Simulation summary

Task: estimate the RPBE ΔSCF on r2SCAN+rVV10 geometries result for a W atom (bonded to 6 Cl, and to Rh of the surface) of intact adsorbed WCl6 on clean Rh(111) surface (adsorbate coverage of 1.01 per nm²) (remark: its lab check passed, but had no case like this; its calibration, in a metal, may not carry over; at best metastable, as a reacted form is lower; less sure for a transition metal in a compound).
Answer: binding energy of the W 4f7/2 photoemission line (zero at the Fermi level, calibrated using one measured line) 32.44 eV

Q: What does PBEsol ΔSCF on r2SCAN+rVV10 geometries give for a surface W atom (bonded to 10 W, and to 2 C and Hf of the adsorbate; 0.3 Å above the adsorbate-free surface's top heavy atom) beside intact adsorbed HfCp(NMe2)3 on clean W(110) surface (adsorbate coverage of 0.88 per nm²) (remark: its lab check passed, but had no case like this; partly dissociated, with a bond stretched by over 18%)?
A: The binding energy of the W 4f7/2 photoemission line (zero at the Fermi level, calibrated using one measured line) is 31.57 eV and the W 4f7/2 core-level shift with respect to the substrate line is 0.18 eV.